First-principles data

crystal & case & theory & mean Sr charge state from Bader partitioning, positive for electron loss [e] & mean Hf charge state from Bader partitioning, positive for electron loss [e] & mean O charge state from Bader partitioning, positive for electron loss [e] \\
\hline
Sr-doped orthorhombic Pbcn HfO$_2$ with 3.12% of cation sites doped and charge-compensating O vacancies on 1.56% of O sites & in-plane cell vectors of the polar phase's (001) plane scaled by -1% biaxial strain, own orientation of lowest energy, one special quasi-random Hf$_{31}$SrO$_{63}$ cell & r²SCAN+rVV10 & 1.61 & 2.73 & -1.37 \\